Formula, Space group, Functional, "Volume in a learned potential, at its own relaxed structure [Å³ per atom]", "Formation energy in a learned potential, at its own relaxed structures [eV per atom]", "Energy above rivals in a learned potential, at its own relaxed structures [meV per atom]"
hexagonal GaIn₂NiO₆, P-6m2, "the learned potential PET-OMATPES, at its own relaxed structure and not DFT's", 11.34, -1.652, 45
Ba5Mg2Pd, Fmmm, "the learned potential PET-MAD, at its own relaxed structure and not DFT's", 43.31, -0.189, 38